Calculated properties

Formula & Symmetry & Case & Theory & Remark & Result \\
\hline
C6Cl2N2S4 & P2_1/c & +1.2% (001) biaxial strain & PET-OMat-S+D3(BJ) (machine-learned potential) & doubtful: it relaxed to a cell whose proportions differ from the given one's by over 8% & E(ε) − E(0) 0.322 meV per atom; direction-averaged in-plane stress σip (positive for tension) 0.249 GPa \\
MgIn2HfO6 & R-3 & uniaxially strained by -1% along [1-100] & PET-MAD-S 1.6 (machine-learned potential) & - & E(ε) − E(0) 0.850 meV per atom; uniaxial stress (tension positive) -2.157 GPa \\
Cu2ZnSi2 & C2/m & +2% biaxial strain in the (001) plane & r2SCAN & doubtful & E(ε) − E(0) 5.900 meV per atom \\
In3Al2P2Sb3 & R3m & +2.4% uniaxial strain along [1-100] & PBEsol & - & E(ε) − E(0) 3.269 meV per atom; uniaxial stress (tension positive) 1.655 GPa \\
cubic perovskite TlMnF3 & - & uniaxially strained by -2% along [001] & MACE-MPA-0 (machine-learned potential) & - & E(ε) − E(0) 1.501 meV per atom; uniaxial stress (tension positive) -1.522 GPa \\
PbSi6CGe6 & Cm & +1% (001) biaxial strain, out-of-plane dimension fixed & r2SCAN & - & E(ε) − E(0) 2.396 meV per atom; direction-averaged in-plane stress σip (positive for tension) 1.935 GPa \\
rocksaline MgMoN2 & - & +3% [11-20]/[0001] shear strain & AM05 & - & E(ε) − E(0) 4.765 meV per atom; σ_shear 5.312 GPa \\
CuGaSi2O6 & R3 & -2% (0001) biaxial strain & LDA & - & E(ε) − E(0) 12.36 meV per atom; direction-averaged in-plane stress σip (positive for tension) -11.06 GPa \\
NiCuAl4 & P3m1 & -1% biaxial strain in the (10-10) plane & PET-OMat-S (machine-learned potential) & - & E(ε) − E(0) 1.522 meV per atom; direction-averaged in-plane stress σip (positive for tension) -1.797 GPa \\
In3GaSb4 & I-42m & uniaxially strained by -2% along [110] & r2SCAN & - & E(ε) − E(0) 2.889 meV per atom; uniaxial stress (tension positive) -1.316 GPa \\
WTa2Al8 & C2/m & -2% uniaxial strain along [001] & PET-MAD-S 1.6 (machine-learned potential) & - & E(ε) − E(0) 3.575 meV per atom; uniaxial stress (tension positive) -3.868 GPa \\
As2Ga2S3Te3 & R3m & +0.5% (0001) biaxial strain & rev-vdW-DF2 & - & E(ε) − E(0) 0.375 meV per atom; direction-averaged in-plane stress σip (positive for tension) 0.511 GPa \\
Na2UO4 & Pbam & +4.5% shear strain between [100] and [010] & r2SCAN & - & E(ε) − E(0) 2.617 meV per atom; σ_shear 1.347 GPa \\
Sc4SnSe3 & Cmmm & -2.25% (010) biaxial strain & CHGNet 0.3.0 (machine-learned potential) & - & E(ε) − E(0) 9.922 meV per atom; direction-averaged in-plane stress σip (positive for tension) -3.482 GPa \\
AgGaSe2O8 & C2/m & uniaxially strained by +2.4% along [001] & r2SCAN & - & E(ε) − E(0) 0.684 meV per atom; uniaxial stress (tension positive) 1.037 GPa \\
Li2SiO3 & Cmc2_1 & uniaxially strained by +2.4% along [010] & PBEsol & - & E(ε) − E(0) 1.687 meV per atom; uniaxial stress (tension positive) 2.595 GPa \\
cuprite (Cu2O) & - & +4.5% [110]/[001] shear strain & PET-OMAD-S (machine-learned potential) & - & E(ε) − E(0) -0.411 meV per atom; σ_shear -0.082 GPa \\
CHN5O3 & Cc & -1.6% uniaxial strain along [001] & PET-MAD-S 1.6+D3(BJ) (machine-learned potential) & - & E(ε) − E(0) 0.125 meV per atom; uniaxial stress (tension positive) -0.229 GPa \\
orthorhombic-I HfO2 & - & +2% [100] uniaxial strain, lateral dimensions fixed & r2SCAN & doubtful & E(ε) − E(0) 5.340 meV per atom \\
RhSn2 & I4/mcm & +2% biaxial strain in the (110) plane, other dimensions held & MACE-MPA-0 (machine-learned potential) & - & E(ε) − E(0) 11.92 meV per atom; direction-averaged in-plane stress σip (positive for tension) 4.457 GPa \\
TaNbW6 & P4/mmm & +3% (001) biaxial strain & PET-MAD-S 1.6 (machine-learned potential) & - & E(ε) − E(0) 31.82 meV per atom; direction-averaged in-plane stress σip (positive for tension) 10.02 GPa \\
fluorite-type AuIn2 & - & -1.5% (110) biaxial strain & PBEsol & doubtful & E(ε) − E(0) 1.984 meV per atom \\
HfNbCoGe2 & C2/m & +2% biaxial strain in the (001) plane & MACE-MPA-0 (machine-learned potential) & - & E(ε) − E(0) 6.120 meV per atom; direction-averaged in-plane stress σip (positive for tension) 2.481 GPa \\
TaIrCo4 & F-43m & +0.75% (001) biaxial strain & MACE-MPA-0 (machine-learned potential) & - & E(ε) − E(0) 1.729 meV per atom; direction-averaged in-plane stress σip (positive for tension) 2.937 GPa \\